InGaZnO4 (P2/m), Ga on Zn's site next to a vacancy of Zn, with its cations ordered, net spin 1 μB at charge +2 and 0 μB at charge +1
functional: HSE06 + one-dimensional multiphonon theory
remark: one charge is never the lowest (negative U); depends on where the coupling is taken; such values missed their lab check badly, and real capture can be far faster
direct multiphonon capture cross-section at 300 K (hole capture at charge +1): 1.2e-18 cm²
direct multiphonon capture cross-section at 150 K (hole capture at charge +1): 1.2e-19 cm²
direct multiphonon capture cross-section at 450 K (hole capture at charge +1): 3.4e-18 cm²
direct multiphonon capture coefficient at 300 K (hole capture at charge +1): 9.9e-12 cm³/s
activation energy of the capture cross-section near 300 K (hole capture at charge +1): 0.07 eV

zinc-blende CdTe (F-43m), Cr on Cd's site, net spin 3 μB at charge +1 and 4 μB at charge 0
functional: r2SCAN + one-dimensional multiphonon theory with HSE06 coupling
remark: from an extrapolated curve; near or past the s-wave limit, so it only shows fast capture; such values missed their lab check badly, and real capture can be far faster
direct multiphonon capture cross-section at 300 K (hole capture at charge 0): 1.1e-13 cm²

cubic Y₂O₃, point defect Hᵢ, spin state with total moment 1 μB for defect charge 0 and 0 μB for defect charge -1, metastable form of the defect at charge 0
functional: HISS + one-dimensional multiphonon theory with HSE06 coupling
remark: one charge is never the lowest (negative U); the host also self-traps holes; such values missed their lab check badly, and real capture can be far faster
direct multiphonon capture cross-section at 300 K (hole capture at charge -1): 2.1e-15 cm²

baddeleyite-type HfO₂, (Hᵢ + V_Hf) complex, spin state with total moment 0 μB for defect charge +1 and 1 μB for defect charge 0, metastable form of the defect at charge +1
functional: DD-r2SCAN + one-dimensional multiphonon theory with HSE06 coupling
remark: may be a broken-symmetry spin state; the host also self-traps holes; from an extrapolated curve; near or past the s-wave limit, so it only shows fast capture; such values missed their lab check badly, and real capture can be far faster
direct multiphonon capture cross-section at 300 K (hole capture at charge 0): 2e-14 cm²

alpha-Al₂O₃ (R3̄c), point defect As_Al, spin state with total moment 1 μB for defect charge -3 and 0 μB for defect charge -4, metastable form of the defect at charge -4
functional: DD-r2SCAN + one-dimensional multiphonon theory with HSE06 coupling
remark: one charge is never the lowest (negative U); an unsure charge correction; the repulsion is overstated; depends on where the coupling is taken; such values missed their lab check badly, and real capture can be far faster
direct multiphonon capture cross-section at 300 K (electron capture at charge -3): 8e-22 cm²

monoclinic ZrO₂, point defect C_O, O sublattice position coordinated by 3 Zr atoms, mean separation 2.09 Å, total spin magnetization 0 μB (charge state +4), 1 μB (charge state +3)
functional: HISS + one-dimensional multiphonon theory with HSE06 coupling
remark: it has rearranged away from the named sites; from an extrapolated curve; other routes probably dominate; such values missed their lab check badly, and real capture can be far faster
direct multiphonon capture cross-section at 300 K (electron capture at charge +4): 1.4e-18 cm²

wurtzite ZnO (P63mc), interstitial O, net spin 1 μB at charge +1 and 0 μB at charge 0
functional: HISS + one-dimensional multiphonon theory with HSE06 coupling
remark: other routes probably dominate; such values missed their lab check badly, and real capture can be far faster
direct multiphonon capture cross-section at 300 K (electron capture at charge +1): 5.1e-19 cm²

4H-SiC (P63mc), Ge on Si's site next to Si on C's site, on the hexagonal site of Si and the quasi-cubic site of C, net spin 1 μB at charge +1 and 0 μB at charge 0
functional: HISS + one-dimensional multiphonon theory with HSE06 coupling
remark: the same atoms are lower as another defect; the carrier changes its orbital on the way; from an extrapolated curve; near or past the s-wave limit, so it only shows fast capture; such values missed their lab check badly, and real capture can be far faster
direct multiphonon capture cross-section at 300 K (hole capture at charge 0): 3.3e-14 cm²

diamond cubic Si, (Sb_Si + C_Si) complex, spin-polarized, total moment 1 μB at charge state 0 and 0 μB at charge state -1
functional: r2SCAN + one-dimensional multiphonon theory with HSE06 coupling
remark: one charge would lose its carrier to a band; from an extrapolated curve; other routes probably dominate; such values missed their lab check badly, and real capture can be far faster
direct multiphonon capture cross-section at 300 K (hole capture at charge -1): 9.3e-22 cm²

anatase (TiO₂), point defect Ge_Ti, spin-polarized, total moment 1 μB at charge state +1 and 0 μB at charge state 0
functional: HISS + one-dimensional multiphonon theory with HSE06 coupling
remark: other routes probably dominate; such values missed their lab check badly, and real capture can be far faster
direct multiphonon capture cross-section at 300 K (electron capture at charge +1): 7e-21 cm²

Si2N2O (Cmc21), Mn on Si's site, net spin 4 μB at charge -1 and 5 μB at charge -2
functional: r2SCAN + one-dimensional multiphonon theory with HSE06 coupling
remark: such values missed their lab check badly, and real capture can be far faster
direct multiphonon capture cross-section at 300 K (electron capture at charge -1): 2.4e-21 cm²

β-Si₃N₄ (P6₃/m), (V_N + O_N) complex, N sites with 3 Si ligands, mean bond length 1.73 Å, and 3 Si ligands, mean bond length 1.74 Å, net spin moment 0 μB when the charge is 0 and 1 μB when it is -1, metastable geometry at charge 0
functional: r2SCAN + one-dimensional multiphonon theory with HSE06 coupling
remark: from an extrapolated curve; such values missed their lab check badly, and real capture can be far faster
direct multiphonon capture cross-section at 300 K (electron capture at charge 0): 1e-18 cm²